- IrGa3 in P42/mnm, (001) surface, ending in Ga over half a plane of Ga and IrGa, from the bulk band edges: HSE06 hybrid DFT VBM depth below vacuum 4.19 eV